Formula	Case	Method	Remark	Activation barrier from the adsorbed reactant [eV]
reaction Ru(acac)2(CO)* → Ru(acac)2* + CO* on Ru(10-15)	acac: acetylacetonate	optB88-vdW//rev-vdW-DF2	the same calculation in rev-vdW-DF2 missed its lab check	0.01
the reaction MoH(EtCp)* → Mo(EtCp)* + H* on Mo(110)	-	optB88-vdW//rev-vdW-DF2	the same calculation in rev-vdW-DF2 missed its lab check	0.34